{"compound": "a free-standing (001) film of 6 cation layers cut from monoclinic (P21/c) ZrO2", "system": "2×1 cell, bare, doped with 2 Sc for Zr and 1 O vacancy per 54 Å² cell, dopants in the second cation layer", "method": "LDA on r2SCAN+rVV10 geometries", "remark": "not checked against measurements; includes a move of the O vacancy to the surface", "Sc doping energy relative to bixbyite Sc₂O₃ as reactant and monoclinic ZrO₂ as product [eV per Sc]": 0.342, "change in vacuum-level offset upon doping (face nearer the dopants minus far face) [eV]": -1.25}